When the gas-phase dissociative electron attachment e⁻ + InOCl → InO + Cl⁻ is calculated with B2GP-PLYP-D3(BJ)//ωB97X-D3(BJ) (remark: not checked against measurements), the thermochemical threshold energy at 0 K is -0.22 eV.

When the V(NH2)2 + O⁺ + 2e⁻ channel in the electron ionization of gas-phase VO(NH2)2 is calculated with CCSD(T)//ωB97X-D3(BJ) (remark: not checked against measurements; a large triples correction), the thermochemical threshold energy at 0 K is 20.49 eV.

When the gas-phase ion-pair formation e⁻ + SbMe2(SMe) → SbMe(SMe)⁺ + CH3⁻ + e⁻ is calculated with r²SCAN-D4//ωB97X-D3(BJ) (remark: not checked against measurements), the thermochemical threshold energy at 0 K is 9.32 eV.

When the gas-phase ion-pair formation e⁻ + Rh(Me-amd)(C2H4) → Rh(C2H4)⁺ + Me-amd⁻ + e⁻ (Me-amd: N,N'-dimethylacetamidinato) is calculated with B2GP-PLYP-D3(BJ)//ωB97X-D3(BJ) (remark: not checked against measurements), the thermochemical threshold energy at 0 K is 8.78 eV.

When the gas-phase dissociative ionization e⁻ + ReO2(NMe2) → ReO(NMe2)⁺ + O + 2 e⁻ is calculated with B2GP-PLYP-D3(BJ)//ωB97X-D3(BJ) (remark: not checked against measurements), the thermochemical threshold energy at 0 K is 14.80 eV.

When the gas-phase dipolar dissociation e⁻ + RuBr2(CO) → RuBr2⁻ + CO⁺ + e⁻ is calculated with r²SCAN-D4//ωB97X-D3(BJ) (remark: not checked against measurements), the thermochemical threshold energy at 0 K is 13.05 eV.

We ran CCSD(T)//ωB97X-D3(BJ) on the gas-phase dissociative electron attachment e⁻ + MoO2MeCl → MoO2Cl⁻ + CH3 (remark: not checked against measurements; some of this molecule's thresholds have a large triples correction; a ground state's spin is unsure) and found that its thermochemical threshold energy at 0 K is 0.57 eV.

When the gas-phase dissociative ionization e⁻ + InCpMe → InCp⁺ + CH3 + 2 e⁻ is calculated with B2GP-PLYP-D3(BJ)//ωB97X-D3(BJ) (remark: not checked against measurements), the thermochemical threshold energy at 0 K is 7.88 eV.

When dissociative ionization of gaseous VO(NH2)2 by electron impact to give VO(NH2) + NH2⁺ + 2 e⁻ is calculated with r²SCAN-D4//ωB97X-D3(BJ) (remark: not checked against measurements), the thermochemical threshold energy at 0 K is 15.37 eV.

We ran ωB97M-V//ωB97X-D3(BJ) on dissociative ionization of gaseous SiH3SiH by electron impact to give SiH + SiH3⁺ + 2 e⁻ (remark: not checked against measurements) and found that its thermochemical threshold energy at 0 K is 10.65 eV.

We ran PBE0-D3(BJ)//ωB97X-D3(BJ) on the gas-phase ion-pair formation e⁻ + AlMe2Br → AlMe2⁺ + Br⁻ + e⁻ (remark: not checked against measurements) and found that its thermochemical threshold energy at 0 K is 7.42 eV.

We ran ωB97M-V//ωB97X-D3(BJ) on the SiHFI⁺ + I + 2e⁻ channel in electron ionization of gaseous SiHFI2 (remark: not checked against measurements) and found that its thermochemical threshold energy at 0 K is 10.79 eV.

We ran r²SCAN-D4//ωB97X-D3(BJ) on the reaction GaH(g) + e⁻ → Ga⁺(g) + H⁻(g) + e⁻ (remark: not checked against measurements) and found that its thermochemical threshold energy at 0 K is 8.22 eV.

When the gas-phase dissociative electron attachment e⁻ + BBr3(thf) → BBr2(thf)⁻ (as loosely held pieces) + Br (thf: tetrahydrofuran) is calculated with r²SCAN-D4//ωB97X-D3(BJ) (remark: not checked against measurements), the thermochemical threshold energy at 0 K is 3.18 eV.

When the dissociative attachment process e + BBr2I → I⁻ + BBr2 in the gas phase is calculated with r²SCAN-D4//ωB97X-D3(BJ) (remark: not checked against measurements), the thermochemical threshold energy at 0 K is 0.25 eV.

We ran PBE0-D3(BJ)//ωB97X-D3(BJ) on the ZrH⁺ + F + 2e⁻ channel in electron ionization of gaseous ZrHF (remark: not checked against measurements) and found that its thermochemical threshold energy at 0 K is 13.25 eV.

When the gas-phase dissociative electron attachment e⁻ + Ti(NH2)2(NMe2) → Ti(NH2)(NMe2)⁻ + NH2 is calculated with PBE0-D3(BJ)//ωB97X-D3(BJ) (remark: not checked against measurements), the thermochemical threshold energy at 0 K is 3.71 eV.

When the dissociative attachment process e + ZrCl2(NH2) → Cl⁻ + ZrCl(NH2) in the gas phase is calculated with ωB97M-V//ωB97X-D3(BJ) (remark: not checked against measurements; a ground state's spin is unsure), the thermochemical threshold energy at 0 K is 1.87 eV.

We ran PBE0-D3(BJ)//ωB97X-D3(BJ) on the dissociative attachment process e + GaBr3(CO) → Br⁻ + GaBr2(CO) in the gas phase (remark: not checked against measurements) and found that its thermochemical threshold energy at 0 K is 0.31 eV.

When the gas-phase dissociative electron attachment e⁻ + Ga(tBu)2 → Ga(tBu) + tBu⁻ is calculated with r²SCAN-D4//ωB97X-D3(BJ) (remark: not checked against measurements), the thermochemical threshold energy at 0 K is 1.19 eV.

We ran CCSD(T)//ωB97X-D3(BJ) on the gas-phase dissociative ionization e⁻ + Si(OH)(OtBu) → Si(OH)⁺ + OtBu + 2 e⁻ (remark: not checked against measurements) and found that its thermochemical threshold energy at 0 K is 11.56 eV.

When the Ir(CO)4 + H⁺ + 2e⁻ channel in the electron ionization of gas-phase IrH(CO)4 is calculated with B2GP-PLYP-D3(BJ)//ωB97X-D3(BJ) (remark: not checked against measurements), the thermochemical threshold energy at 0 K is 16.70 eV.

When the gas-phase dissociative ionization e⁻ + CFCl2I → CFCl2⁺ + I + 2 e⁻ is calculated with PBE0-D3(BJ)//ωB97X-D3(BJ), the thermochemical threshold energy at 0 K is 10.00 eV.

When gas-phase ZrCl3⁺ production via e⁻ + Zr(CF3)Cl3 → ZrCl3⁺ + CF3 + 2e⁻ is calculated with r²SCAN-D4//ωB97X-D3(BJ) (remark: not checked against measurements), the thermochemical threshold energy at 0 K is 10.43 eV.

When the gas-phase ion-pair formation e⁻ + Zr(NMe2)2 → Zr(NMe2)⁺ (rearranged) + NMe2⁻ + e⁻ is calculated with ωB97M-V//ωB97X-D3(BJ) (remark: not checked against measurements; a ground state's spin is unsure; spin-contaminated), the thermochemical threshold energy at 0 K is 9.03 eV.

When the gas-phase dissociative ionization e⁻ + GeH2(OMe)2 → GeH2(OMe) + OCH3⁺ (rearranged) + 2 e⁻ is calculated with B2GP-PLYP-D3(BJ)//ωB97X-D3(BJ) (remark: not checked against measurements), the thermochemical threshold energy at 0 K is 11.11 eV.

When the dissociative attachment process e + MoHF3 → F⁻ + MoHF2 in the gas phase is calculated with PBE0-D3(BJ)//ωB97X-D3(BJ) (remark: not checked against measurements), the thermochemical threshold energy at 0 K is 1.88 eV.

We ran B2GP-PLYP-D3(BJ)//ωB97X-D3(BJ) on the gas-phase ion-pair formation e⁻ + Ta(NtBu)(NMe2)3 → Ta(NtBu)(NMe2)2⁺ + NMe2⁻ + e⁻ (remark: not checked against measurements) and found that its thermochemical threshold energy at 0 K is 9.33 eV.

When the gas-phase ion-pair dissociation e⁻ + InBr2I → InBrI⁺ + Br⁻ + e⁻ is calculated with CCSD(T)//ωB97X-D3(BJ) (remark: not checked against measurements), the thermochemical threshold energy at 0 K is 7.45 eV.

We ran r²SCAN-D4//ωB97X-D3(BJ) on the electron-impact fragmentation of NbO(NH2)2 gas into the positive ion NbO(NH2)⁺ and the negative ion NH2⁻ (remark: not checked against measurements) and found that its thermochemical threshold energy at 0 K is 10.71 eV.

When the gas-phase dissociative ionization e⁻ + SiMe(SH) → SiMe + SH⁺ + 2 e⁻ is calculated with CCSD(T)//ωB97X-D3(BJ) (remark: not checked against measurements), the thermochemical threshold energy at 0 K is 14.11 eV.

We ran r²SCAN-D4//ωB97X-D3(BJ) on dissociative ionization of gaseous BCl(PH3) by electron impact to give BCl + PH3⁺ + 2 e⁻ (remark: not checked against measurements; a ground state's spin is unsure; the neutral has a lower form) and found that its thermochemical threshold energy at 0 K is 9.77 eV.